At the rMS-RPBEl level, AgAu3SnSb in Pmm2 (remark: doubtful: it includes the strain energy of another functional's geometry) shows a mixing energy relative to Ag4SnSb and Au4SnSb in the P4mm structure of -39.44 meV/atom.